Simulation summary

When Sr at the Ge position in ordered GeSe0.75S0.25 (space group P-1) (an ordered alloy, on the 2i site with 1 S + 2 Se neighbours at a mean 2.53 Å) is calculated with HSE06, the distance from the Sr atom to its nearest neighbour, S (charge 0) is 2.97 Å and the displacement of the Sr atom from the lattice site (charge 0) is 0.54 Å.